Simulation summary

PET-OMAD-S (machine-learned potential) gives rutile O$_{2}$Sn an energy relative to the C2221 structure of -452.1 meV/atom.

MACE-MPA-0 (machine-learned potential) gives fluorite-type SiO2 [Fm-3m] an energy relative to the C2221 structure of 1158 meV/atom.

DFT-LDA predicts that H$_{2}$O [Cmc2$_{1}$, No. 36] has an energy relative to the C2221 structure of -14.22 meV/atom.

LAK predicts that cubic perovskite MnO$_{3}$Sr (remark: not the ground state; doubtful: it includes the strain energy of another functional's geometry) has an energy relative to the C2221 structure of 43.32 meV/atom.

WC predicts that O$_{7}$TaY$_{3}$ [Cmcm, No. 63] (remark: doubtful: it includes the strain energy of another functional's geometry) has an energy relative to the C2221 structure of 2.54 meV/atom.

SevenNet-0+D3(BJ) (machine-learned potential) predicts that alpha-cristobalite GeO$_{2}$ has an energy relative to the C2221 structure of -35.98 meV/atom.